First-principles data

rev-vdW-DF2 gives SiTe in Cmc2₁ a volume of 28.8 Å^3/atom.
LDA predicts that the (112̄0) facet of CsORb in R3m (10.3 Å film) has a CBM depth below vacuum of 1.96 eV.
rMS-RPBEl predicts that the (110) facet of Pt₇Sn₃ in C2/m (7.6 Å film) (remark: doubtful: it includes the strain energy of another functional's geometry) has a surface energy of 1.42 J/m^2.
GGA-PBEsol predicts that the (101) facet of Bi₄PdRh in P4/mmm (15.4 Å film) has a theoretical band gap of 0.00 eV.
GGA-PBEsol predicts that a (110)-cut slab of MoTa₄V (about 9 Å thick) has a cell parameter a of 4.515 Å, a b lattice parameter of 9.683 Å, a mean distance to the closest neighbouring atom of 2.636 Å and a height difference Δz between the highest and lowest atoms of 6.678 Å.
r²SCAN predicts that a neutral oxygen vacancy (VO) (next to 4 Sc) in CaMgO₈Sc₄ in R3m (28-atom cell, from the pure elements) has a defect formation enthalpy ΔHf of 7.13 eV.
HSE gives a nitrogen substitutional on oxygen (NO) in CuOSSc in R3̄m (1 in 8) a theoretical largest energy gap near the Fermi level of 2.079 eV and a theoretical ε(lowest unoccupied) − ε(highest occupied) of 0.000 eV.
r2SCAN+rVV10 gives Zn substituting for Al (13-fold site) in Mn3Al9Si in P63/mmc (1 in 18) (remark: doubtful: the moment doesn't fit the electron count, so bands are partly filled on this k-mesh) a theoretical ε(lowest unoccupied) − ε(highest occupied) of 0.000 eV.
mBEEF gives a cadmium substitutional on indium (CdIn) (site 3 of 3) in AuIn₃Sr₂ in Cm (1 in 12) a near-Fermi-level density of states (DOS, window half-width ≈ 0.4 eV) of 0.440 states/eV per atom.
HSE predicts that a tin substitutional on copper (SnCu) in Al₃Cu₂ in P3̄m1 (1 in 12) (remark: doubtful: it includes the strain energy of another functional's geometry) has a ΔE_sub of 2.83 eV.
optB88-vdW predicts that Co2Si-type Pd₂Sn has a near-Fermi-level density of states (DOS, window half-width ≈ 0.4 eV) of 0.358 states/eV per atom.
HISS+SOC predicts that the (11-20) surface of TlCdAsBr6 in P312 (6.9 Å film) (remark: doubtful: it includes the strain energy of another functional's geometry) has a surface energy of 0.02 J/m^2.
PBEsol+D3(BJ) gives Cl substituting for S (next to 4 Cd) in CdZnSSe in P3m1 (25% Cl) (remark: doubtful) a total spin magnetic moment of the cell of 0.119 μB and a largest local spin magnetic moment μ_spin of 0.020 μB.
r²SCAN predicts that Ag₂CdGeS₄ in I4̄ has a ΔEf of -0.45 eV atom⁻¹.
HSEsol gives the (100) facet of Ir₂MgNb₂ in P4/mbm (3.8 Å film) a near-Fermi-level density of states (DOS, window half-width ≈ 0.2 eV) of 0.924 states/eV per atom.
r²SCAN gives Al₄LaSc₅ in P4/mmm a near-Fermi-level density of states (DOS, window half-width ≈ 0.4 eV) of 0.626 states/eV per atom.
r²SCAN gives a barium substitutional on cesium (BaCs) (5-fold site) in Cs₃MnO₃ in P1 (1 in 12) a cell parameter a of 7.102 Å, a b lattice parameter of 7.271 Å, a c-axis length of 7.316 Å, a ⟨d⟩ from the doped site to its 5 NNs of 2.677 Å and a volume change per atom of -0.191 %.
r²SCAN gives double perovskite Ba₂HoNbO₆ a largest local spin magnetic moment μ_spin of 3.880 μB.
GGA-PBEsol gives neutral selenium on the sulfur site (SeS) (next to 4 Cd) in Cd₄HgS₂Se₃ in P1 (30-atom cell, from the pure elements) a defect formation enthalpy ΔHf of 0.15 eV.
LDA gives Ir substituting for Ca in titanite-type CaGe2O5 in C2/c (1 in 4) a total spin magnetic moment of the cell of 1.001 μB and a largest local spin magnetic moment μ_spin of 0.728 μB.
r²SCAN predicts that neutral interstitial hydrogen (Hᵢ) in InScTe₂ in R3m (28-atom cell) has a displacement d_max of the most displaced host atom of 0.303 Å.
BEEF-vdW predicts that a (100)-cut slab of GaPd₂Y (about 7 Å thick, with Al for the outermost Ga) has an E_vac − EF of 4.48 eV.
GGA-PBEsol gives the (100) surface of V7Cr in I4/mmm (4.2 Å film) a surface energy of 2.81 J/m^2.
HSE gives the (110) facet of AlCo₂Si in P4/mmm (11.4 Å film) a theoretical band gap of 0.00 eV.